First-principles data

| Formula | System | Theory | Result |
|---|---|---|---|
| transition state of the first step in aqueous-phase In-O cleavage of the In2O3 model compound InCl2(H2O)-OIn(OH)2(H2O) by F⁻ | 3 further explicit waters, etchant at 1 mol/L, a path on which the metal first binds the new group; at this point: In-F forms | ωB97M-V/SMD//B3LYP-D4 | In-O Wiberg bond order (bond to the leaving group) 0.34; IAO-derived charge of the indium center 1.32 e; IAO charge on the leaving O -0.90 e; In-F WBO (bond being formed) 0.09 |
| the intermediate in the aqueous cleavage of the In-O bond of In(OH)2(H2O)-OZn(OH)(H2O)2 (a cluster model of an oxide of In, Ga, Zn or Sn, such as IGZO or ITO) by HCl | 3 further explicit waters, etchant at 1 mol/L, its parts already together, a path on which the metal first binds the new group; at this point: with the bond whole and a new group other than water on the metal | ωB97M-V/SMD//B3LYP-D4 | In-O Wiberg bond order (bond to the leaving group) 0.35; IAO-derived charge of the indium center 1.43 e; IAO charge on the leaving O -0.99 e; Wiberg bond index of the newly formed In–Cl bond 0.63 |
| second transition state in the aqueous cleavage of the In-O bond of In(OH)2(H2O)-OIn(OH)2(H2O) (a cluster model of In2O3) by NH2OH (by its O) | 3 further explicit waters, etchant at 1 mol/L, a path on which the metal first binds the new group; at this point: In-O forms and In-N breaks | ωB97M-V/SMD//B3LYP-D4 | In-O Wiberg bond order (bond to the leaving group) 0.39; IAO-derived charge of the indium center 1.57 e; IAO charge on the leaving O -0.90 e; In-O WBO (bond being formed) 0.21 |
| the first transition state in the aqueous cleavage of the In-O bond of In(OH)2(H2O)-OGa(OH)2(H2O) (a cluster model of an oxide of In, Ga, Zn or Sn, such as IGZO or ITO) by H3PO4 | 3 further explicit waters, etchant at 1 mol/L, a path on which the metal first binds the new group; at this point: In-O forms | ωB97M-V/SMD//B3LYP-D4 | In-O WBO (bond being formed) 0.19 |